Computed values

Compound  Symmetry  System  Method  Calculated widest gap near the Fermi level [eV]  Calculated gap between filled and empty levels [eV]
CdZn5S5Se  Cm  -  B3LYP  2.788  2.788
Ag3PSe4  Pmn2_1  Pt-for-Ag substitution (site 2 of 2), substituted fraction x = 1/12  HSE  0.630  0.000